Calculated properties

Crystal & Space group & Case & Theory & Result \\
\hline
PtPd8Zn2 & C2/m & (100) surface, 6.7 Å film & DFT-LDA & density of states within about 0.2 eV of the Fermi level 1.175 states/eV per atom \\
TiAg$_{3}$CuTe$_{4}$ & I222, orthorhombic & - & HSE & mean distance from Ag to its 4 nearest neighbours 2.806 Å \\